Simulation summary

## H-terminated Si(100)-(2×1) (one H per dimer atom), band of the rock of CH3 bonded to C (mixed with the C-C stretch of CH3 bonded to C; the 3rd highest in wavenumber of 5 such; 5 modes per cell) at the reacting site after the step Si-H* + Mo(NtBu)2(NMe2)2 → Si-Mo(NtBu)2(NMe2)* + HNMe2, 1.2 nm² per periodic cell
r2SCAN+rVV10 results
remark: the product may have lower forms
contribution of the assigned motion to the band: 68 %

## amorphous Al$_2$O$_3$ surface with 7.2 OH groups per nm², band of the bend of OH bonded to Al (mixed with the antisymmetric Al-O stretch of OH bonded to three Al; the lower in wavenumber of 2 such; one mode per cell) at the reacting site before the step O-H* + HfCl4 → O-HfCl3* + HCl, 1.1 nm² per periodic cell
r2SCAN+rVV10 results
remark: one small patch, and a learned potential made the glass; other bonds also changed, which the equation doesn't show; less sure, as it couples to atoms that were held
contribution of the assigned motion to the band: 54 %

## pristine Ir(111), band of the skeletal bend at CH bonded to two C and Ru (mixed with the antisymmetric Ru-C stretch of CH bonded to two C and Ru; the lower in wavenumber of 2 such; 2 modes per cell) at the reacting site after the step RuCp2 → Ru(C5H5)* + C5H5*, 1.0 nm² per periodic cell
r2SCAN+rVV10 results
remark: the product may have lower forms
contribution of the assigned motion to the band: 75 %

## amorphous SiO$_2$ surface with 4.1 OH groups per nm², band of the rock of CH3 bonded to C (mixed with the rock of CH2 bonded to C and O; the highest in wavenumber of 3 such; one mode per cell) at the reacting site after the step O-H* + SiMe3(OEt) → O-SiMe2(OEt)* + CH4, 1.5 nm² per periodic cell
r2SCAN+rVV10 results
remark: one small patch, and a learned potential made the glass; the product may have lower forms
contribution of the assigned motion to the band: 40 %

## hydroxylated monoclinic HfO$_2$(-111) slab carrying 2.3 bridging and 2.3 terminal OH groups per square nanometer, band of the antisymmetric Ru-C stretch of CH bonded to two C and Ru (one mode per cell) at the reacting site after the step O-H* + RuCp2 → O-Ru(C5H5)* + CpH, 1.3 nm² per periodic cell
r2SCAN+rVV10 results
remark: the product may have lower forms; less sure, as it couples to atoms that were held
contribution of the assigned motion to the band: 57 %

## clean Ge(100)-p(2×2) with buckled dimers, band of the scissor of CH2 bonded to C and N (mixed with the antisymmetric deformation of CH3 bonded to N; antisymmetric deformation of CH3 bonded to C; 4 modes per cell) at the reacting site after the step Hf(NEtMe)4 → Hf(NEtMe)3* + NEtMe*, 1.3 nm² per periodic cell
r2SCAN+rVV10 results
remark: the product may have lower forms
contribution of the assigned motion to the band: 53 %

## GaAs(110) passivated with one OH group on every outermost Ga and one H atom on every outermost As, band of the rock of CH3 bonded to Si (the highest in wavenumber of 3 such; 3 modes per cell) at the reacting site after the step O-H* + SiMe3(NMe2) → O-SiMe3* + HNMe2, 1.4 nm² per periodic cell
r2SCAN+rVV10 results
remark: the product may have lower forms
contribution of the assigned motion to the band: 73 %

## bare Mo(110), band of the C-C stretch of CH3 bonded to C (mixed with the rock of CH3 bonded to C; skeletal bend at S bonded to C and three Mo; one mode per cell) at the reacting site after the step EtSH → SEt* + H* (EtSH dissociates at a bond to H), 1.1 nm² cell
r2SCAN+rVV10 results
remark: the product may have lower forms
contribution of the assigned motion to the band: 60 %

## β-Si3N4(0001) with 6.0 NH2 and 6.0 NH per nm², band of the rock of NH2 bonded to Si (the 2nd highest in wavenumber of 3 such; one mode per cell) at the reacting site after the step N-HfCl(NH2)2* + NH3 → N-Hf(NH2)3* + HCl (earlier: HfCl4 binds at N-H and loses Cl as HCl, then NH3 replaces the grafted group's Cl with NH2, releasing HCl (twice)), 1.5 nm² cell
r2SCAN+rVV10 results
remark: the product may have lower forms
contribution of the assigned motion to the band: 64 %

## diamond(111), with one H on each top C atom, band of the antisymmetric Hf-N stretch of N bonded to two C and Hf (mixed with the torsion of CH3 bonded to N; skeletal bend at N bonded to two C and Hf; 2 modes per cell) at the reacting site after the step C-H* + Hf(NMe2)4 → C-Hf(NMe2)3* + HNMe2, 0.9 nm² cell
r2SCAN+rVV10 results
remark: the product may have lower forms; less sure, as it couples to atoms that were held
contribution of the assigned motion to the band: 30 %

## pristine W(110), band of the bend of CH bonded to two C and W (the 5th highest in wavenumber of 7 such; one mode per cell) at the reacting site after the step aniline → NHPh* + H* (aniline dissociates at a bond to H), 1.1 nm² per periodic cell
r2SCAN+rVV10 results
remark: the product may have lower forms
contribution of the assigned motion to the band: 67 %

## pristine Ru(0001), band of the umbrella of CH3 bonded to N (mixed with the antisymmetric deformation of CH3 bonded to N; 2 modes per cell) at the reacting site before the step NMe2* → NMe* + CH3* (earlier: NMe2 is adsorbed alone), 1.0 nm² per periodic cell
r2SCAN+rVV10 results
contribution of the assigned motion to the band: 78 %